First-principles data

LDA predicts that AlPt2Ni2 (space group C2/m, monoclinic) has a V/N of 13 Å^3/atom.